* In$_5$NSb$_4$ (space group I$\bar{4}$): PBEsol+D3(BJ) E$_f$ 0.0 eV/atom
* LaCuS$_2$ (space group R$\bar{3}$m): PET-MAD-S 1.6 (machine-learned potential) E$_f$ -1.6 eV/atom
* WMoN (space group P4/nmm): r2SCAN E$_f$ -0.2 eV/atom
* VNbCSn (space group P-3m1): r²SCAN+SOC E$_f$ -0.5 eV/atom
* Ag$_2$Ga$_2$TeSe$_3$ (space group C2): PET-OMAD-S+D3(BJ) (machine-learned potential) E$_f$ -0.3 eV/atom
* AuZn$_2$Ga (space group R3m): PET-OMAD-S (machine-learned potential) E$_f$ -0.1 eV/atom
* CrSnS2 (space group R-3m): HSE06 (remark: not the ground state) E$_f$ -0.7 eV/atom
* Sr2Ge (space group Fm-3m): SCAN E$_f$ -0.6 eV/atom
* Au4SbPBi2 (space group I-4): r²SCAN+SOC (remark: doubtful: it includes the strain energy of another functional's geometry) E$_f$ 0.1 eV/atom
* Si3N (space group P6322): r2SCAN E$_f$ 0.9 eV/atom
* ZrMnCoGe (space group F$\bar{4}$3m): r2SCAN E$_f$ -0.2 eV/atom
* TaNbVN$_3$ (space group Amm2): vdW-DF3-opt1 (remark: doubtful: it includes the strain energy of another functional's geometry) E$_f$ -1.4 eV/atom
* chalcopyrite copper indium ditelluride: LDA E$_f$ -0.2 eV/atom [observed: formation enthalpy -107.1 kJ/mol]
* HfNi$_6$Sb (space group P4/mmm): TM E$_f$ -0.4 eV/atom
* Ti$_2$Al (space group P6$_3$/mmc): r2SCAN E$_f$ -0.4 eV/atom
* Se2Br (space group C2/m): LDA E$_f$ -0.2 eV/atom